Q: What does DFT-LDA give for monoclinic C₂H₆Zn [P2₁/c] (P = 1 GPa)?
A: The computed direct gap Eg,dir is 4.440 eV.